Ag5F4Br (I4/m), (100) surface, 11.7 Å film; PET-MAD-S 1.6 (machine-learned potential); surface formation energy: 0.37 J/m2
Cd5S3SeTe(010) slab (Imm2), 6.4 Å film; r2SCAN; surface formation energy: 0.41 J/m2
rock salt TaC(001) slab (Fm-3m), 6.7 Å film; rev-vdW-DF2 (remark: doubtful: it includes the strain energy of another functional's geometry); surface formation energy: 1.96 J/m2; vs experiment: TaC (phase not stated): mean surface energy 1.29 J/m² (1373 K)
bcc Na(111) slab, 19.3 Å film; r²SCAN+D3(BJ) (remark: doubtful: it includes the strain energy of another functional's geometry); surface formation energy: 0.33 J/m2; vs experiment: Na (bcc, Im-3m): mean surface energy 0.273 J/m² (polycrystal, ultrasonic measurement)